LaYIn6 (P4/mmm), Sr substituting for La, 1 in 4 by DFT-HSE06 -> substitution energy 1.10 eV
Sn8Ge7Si (P1), As substituting for Sn (site 3 of 8), 1 in 16 by DFT-PBEsol -> substitution energy 0.44 eV
A15 Mo3Al (No. 223), Ti_Al defect, substitution level 1/8 by DFT-r2SCAN -> substitution energy 0.87 eV
KSe (P-62m), Cs substituting for K (site 1 of 2), 1 in 18 by DFT-HSE06 (remark: doubtful: it includes the strain energy of another functional's geometry) -> substitution energy 0.16 eV
corundum-type V2O3 (No. 167), Fe_V defect, substitution level 1/16 by DFT-PBEsol (remark: doubtful) -> substitution energy 2.35 eV
pyrochlore Y2Ir2O7, In_Ir defect, substitution level 1/8 by DFT-HSE06 -> substitution energy -1.61 eV
zircon-type YVO4, As_V defect, substitution level 1/8 by DFT (LDA) (remark: doubtful: it includes the strain energy of another functional's geometry) -> substitution energy 4.36 eV
ordered Cd0.4Zn0.6O (No. 166), Mg_Zn defect (site 1 of 2), substitution level 1/12 by DFT-PBEsol -> substitution energy -2.81 eV
N5S5Cl (No. 15), As_N defect (site 1 of 3), substitution level 1/20 by DFT (LDA) (remark: doubtful: it includes the strain energy of another functional's geometry) -> substitution energy 0.58 eV
Ti4AgIn3 (No. 69), Zn_In defect (next to 4 Ag and 8 Ti), substitution level 1/12 by DFT-PBEsol -> substitution energy 0.33 eV
Ag3PSe4 (No. 31), Ir_P defect, substitution level 1/4 by DFT-HSE06 (remark: doubtful: it includes the strain energy of another functional's geometry) -> substitution energy 1.48 eV
NiAs-type BaO (P63/mmc), Ca substituting for Ba, 1 in 18 by SCAN+rVV10 (remark: doubtful: it includes the strain energy of another functional's geometry) -> substitution energy -0.05 eV
ordered Ga0.6Al0.4P0.2As0.8 (No. 1), Ge_As defect (site 4 of 4), substitution level 1/12 by DFT-HSE06 (remark: doubtful: it includes the strain energy of another functional's geometry) -> substitution energy 1.89 eV
Ru5PdGa6 (No. 12), Cd_Ga defect (next to 6 Ga, 1 Pd and 7 Ru), substitution level 1/12 by DFT-PBEsol -> substitution energy 1.72 eV
Sr2ZnTe2F2 (No. 115), O_F defect (site 2 of 2), substitution level 1/8 by SevenNet-l3i5 (machine-learned potential) -> substitution energy 1.84 eV
Ta2Co (No. 140), Mg_Co defect, substitution level 1/8 by DFT-HSE06 -> substitution energy 2.70 eV
LaNbO4 (I41/a), Rh substituting for Nb, 1 in 8 by DFT-PBEsol -> substitution energy 9.37 eV
LaYCo2 (No. 5), Ir_Co defect (site 1 of 2), substitution level 1/14 by vdW-DF-cx (remark: doubtful: it includes the strain energy of another functional's geometry) -> substitution energy -1.28 eV
Mg2SnZnO4 (Pmm2), Al substituting for Zn, 1 in 4 by rVV10 -> substitution energy -2.09 eV
HfRh4Zn2Si (No. 123), Ge_Si defect, substitution level 1/4 by PET-OMat-S (machine-learned potential) -> substitution energy 0.61 eV
Nb3NiS6 (No. 182), Ga_Ni defect, substitution level 1/4 by PET-OMat-S (machine-learned potential) -> substitution energy -0.22 eV
BC8 Si, Ni_Si defect, substitution level 1/64 by rVV10 (remark: doubtful: it includes the strain energy of another functional's geometry) -> substitution energy 0.54 eV
M-type GdTaO4 (No. 15), Bi_Ta defect, substitution level 1/4 by SevenNet-l3i5 (machine-learned potential) -> substitution energy 7.80 eV
ordered In0.5Al0.5P0.5Sb0.5 (No. 26), Si_Sb defect, substitution level 1/8 by DFT (LDA) (remark: doubtful: it includes the strain energy of another functional's geometry) -> substitution energy 0.65 eV